orthorhombic ditungsten carbide (010)/orthorhombic ruthenium diarsenide (010) interface; r2SCAN+rVV10 (remark: this method failed a lab check: work of separation); work per unit area to separate the interface into two free surfaces 2.99 J/m²
trigonal silver subfluoride (01-11)/defect chalcopyrite zinc indium telluride (100) interface; r2SCAN+rVV10 (remark: this method failed a lab check: work of separation); work per unit area to separate the interface into two free surfaces 0.555 J/m²
rhombohedral indium monoselenide (0001)/rhombohedral praseodymium aluminate (0001); r2SCAN+rVV10 with HSE06 band edges (remark: 4f levels left out); band offset VBM(InSe) − VBM(PrAlO<sub>3</sub>) 1.73 eV; band offset CBM(InSe) − CBM(PrAlO<sub>3</sub>) -2.59 eV
P-3m1 ZrTe2(0001) on P-3m1 HfSe2(0001); r2SCAN+rVV10 (remark: this method failed a lab check: work of separation); work per unit area to separate the interface into two free surfaces 0.265 J/m²
R-3m Y2C(0001) on R-3m KTbS2(10-14); r2SCAN+rVV10; shortest nearest-neighbor distance across the interface 2.81 angstrom; interface dipole 1.43 eV
fcc aluminum (110)/rhombohedral strontium cyanamide (01-12) interface, fit 2; r2SCAN+rVV10 (remark: this method failed a lab check: work of separation); work per unit area to separate the interface into two free surfaces 0.654 J/m²
Cmcm LaRh(010) on I-42d AgGaSe2(110); r2SCAN+rVV10 (remark: this method failed a lab check: work of separation); work per unit area to separate the interface into two free surfaces 1.71 J/m²
fcc copper (110) contact on tetragonal Cu<sub>2</sub>ZnSiTe<sub>4</sub> (110); r2SCAN+rVV10 with HSE06 band edges (remark: this method failed a lab check: a barrier's change between two metals on one substrate); Schottky barrier to the conduction band 0.478 eV; Schottky barrier to the valence band 0.401 eV
trirutile magnesium tantalate (100)/orthorhombic silver thiophosphate (100); r2SCAN+rVV10 with HSE06 band edges; band offset VBM(MgTa<sub>2</sub>O<sub>6</sub>) − VBM(Ag<sub>3</sub>PS<sub>4</sub>) -2.34 eV; band offset CBM(MgTa<sub>2</sub>O<sub>6</sub>) − CBM(Ag<sub>3</sub>PS<sub>4</sub>) -0.197 eV
bcc tantalum (100)/orthorhombic barium germanate (001) interface; r2SCAN+rVV10; shortest nearest-neighbor distance across the interface 2.06 angstrom; interface dipole 2.67 eV
CaFI/MoSi<sub>2</sub>N<sub>4</sub> heterobilayer; r2SCAN+rVV10 with HSE06 band edges; band offset CBM(CaFI) − CBM(MoSi<sub>2</sub>N<sub>4</sub>) 1.77 eV
a-HfO<sub>2</sub>/molybdenum interface; DFT (r2SCAN) (remark: a learned potential made the glass; this method failed a lab check: effective work function on HfO₂); eWF 3.99 eV
TaV2C in C2221; DFT (r2SCAN); −ΔE for reaction with Mg(s) 0.00 eV per Mg atom; first-stage gravimetric Mg uptake capacity 0.0 %
CaFI/zirconium disulfide heterobilayer; HSE06 with r2SCAN's spin-orbit shift; theoretical bandgap of ZrS<sub>2</sub> 1.98 eV; theoretical bandgap of CaFI 5.25 eV
tetragonal hafnium oxide (100)/cubic carbon (110), fit 3; r2SCAN+rVV10 with HSE06 band edges; band offset VBM(HfO<sub>2</sub>) − VBM(C) -1.84 eV; band offset CBM(HfO<sub>2</sub>) − CBM(C) -0.843 eV; vs measured: the interface of C with HfO2: valence band offset 2.6 eV (C's edge is the higher, 120 C ALD film on H-terminated diamond), conduction band offset 2.7 eV (in size, 120 C ALD film on H-terminated diamond)
cubic boron phosphide (110)/hexagonal silicon nitride (10-10); r2SCAN+rVV10 with HSE06 band edges; band offset VBM(BP) − VBM(Si<sub>3</sub>N<sub>4</sub>) 1.31 eV; band offset CBM(BP) − CBM(Si<sub>3</sub>N<sub>4</sub>) -2.53 eV
GaGeTe on PtSeTe; HSE06 with r2SCAN's spin-orbit shift; theoretical bandgap of PtSeTe 1.13 eV; theoretical bandgap of GaGeTe 1.58 eV
cubic silicon (110)/cubic barium stannate (100), fit 2; r2SCAN+rVV10 with HSE06 band edges; band offset VBM(Si) − VBM(BaSnO<sub>3</sub>) 2.75 eV; band offset CBM(Si) − CBM(BaSnO<sub>3</sub>) 1.28 eV
P-3m1 Ni2In3(01-11) on P41212 TeO2(101); r2SCAN+rVV10 with HSE06 band edges (remark: this method failed a lab check: a barrier's change between two metals on one substrate); Schottky barrier to the conduction band 1.99 eV; Schottky barrier to the valence band 2.14 eV
bcc lithium (100)/fcc palladium (100) interface; r2SCAN+rVV10; work per unit area to separate the interface into two free surfaces 3.29 J/m²; shortest nearest-neighbor distance across the interface 2.49 angstrom; work function difference (Li minus Pd) -2.12 eV
β-W (100)/trirutile magnesium bismuthate (100) interface; r2SCAN+rVV10 (remark: this method failed a lab check: work of separation); work per unit area to separate the interface into two free surfaces 5.80 J/m²
tungsten (110)/monolayer bismuth oxyiodide; r2SCAN+rVV10; unrelaxed work of adhesion 0.825 J/m²; height of the monolayer above the substrate surface 2.65 angstrom; contact work function 5.00 eV; VL shift on addition of the two-dimensional layer -0.803 eV
MAX-phase Ti<sub>2</sub>AlN (0001)/rhombohedral copper gallium oxide (01-12) interface; r2SCAN+rVV10; shortest nearest-neighbor distance across the interface 1.90 angstrom; interface dipole 0.833 eV
Pd in Pt at 550 K; DFT (r2SCAN); ΔG<sub>seg</sub> at grain boundaries -0.021 eV; segregation energy at the most favorable site -0.053 eV; solute-induced volume change ΔV per solute atom -0.528 Å³
trigonal hafnium diselenide (0001)/hexagonal molybdenum diselenide (0001) interface; r2SCAN+rVV10; work per unit area to separate the interface into two free surfaces 0.280 J/m²; shortest nearest-neighbor distance across the interface 3.59 angstrom; interface dipole 0.0337 eV
cubic gallium antimonide (110)/fluorite calcium fluoride (110); r2SCAN+rVV10 with HSE06 band edges; band offset VBM(GaSb) − VBM(CaF<sub>2</sub>) 5.65 eV; band offset CBM(GaSb) − CBM(CaF<sub>2</sub>) -3.22 eV
MAX-phase Zr<sub>2</sub>InN (0001) contact on rhombohedral barium hexafluorosilicate (11-20); r2SCAN+rVV10 with HSE06 band edges (remark: this method failed a lab check: a barrier's change between two metals on one substrate); Schottky barrier to the conduction band 2.90 eV; Schottky barrier to the valence band 7.42 eV
orthorhombic ditungsten carbide (010)/monoclinic Pt<sub>5</sub>Se<sub>4</sub> (10-2) interface; r2SCAN+rVV10; work per unit area to separate the interface into two free surfaces 2.74 J/m²; shortest nearest-neighbor distance across the interface 2.01 angstrom
rock-salt lanthanum bismuthide (100)/monoclinic AlGa<sub>3</sub>N<sub>4</sub> (010) [wurtzite (11-20)] interface; r2SCAN+rVV10 (remark: this method failed a lab check: work of separation); work per unit area to separate the interface into two free surfaces 0.962 J/m²
body-centered tetragonal indium (001)/hexagonal niobium nitride (10-10) interface; r2SCAN+rVV10; work per unit area to separate the interface into two free surfaces 1.21 J/m²; shortest nearest-neighbor distance across the interface 2.34 angstrom; work function difference (In minus NbN) -1.56 eV
yttrium (10-10)/monolayer WSSe (S side down); r2SCAN+rVV10 (remark: the sheet didn't stay whole); unrelaxed work of adhesion 2.38 J/m²; height of the monolayer above the substrate surface 1.93 angstrom; contact work function 3.49 eV; VL shift on addition of the two-dimensional layer 0.770 eV
monoclinic hafnium tritelluride (001)/cubic cadmium telluride (110) interface; r2SCAN+rVV10; shortest nearest-neighbor distance across the interface 3.68 angstrom; interface dipole -0.000696 eV